Task: estimate the PBEsol result for C14 HfCr₂.
Answer: density of states N(E) averaged over approximately EF ± 0.4 eV 0.833 states/eV per atom

Task: estimate the rev-vdW-DF2 result for molybdenum zirconium sulfide (Mo₃ZrS₈) (P6̄m2, hexagonal).
Answer: density of states N(E) averaged over approximately EF ± 0.4 eV 0.145 states/eV per atom